Cu/InGaAs2(110) metal-semiconductor junction by r2SCAN meta-GGA => interface energy per unit area 1.06 J/m²
amorphous SiO2/HfO2 with an oxide layer of 75% Ta and 25% W by r2SCAN meta-GGA (remark: a learned potential made the glass) => threshold voltage shift ΔVth -0.271 V, thickness added by the inserted layer 3.59 Å, energy per cation relative to the crystalline oxide 0.183 eV
TiN(100) [Fm-3m] grown on SiO2(001) [P43212] by r2SCAN+rVV10 => minimum interfacial distance 1.92 Å
ZrO2(110) [P21/c] contacted by TiSb2(110) [I4/mcm] by r2SCAN+rVV10 with HSE06 band edges (remark: this method failed a lab check: a barrier's change between two metals on one substrate) => φBn 1.15 eV, φBp 4.05 eV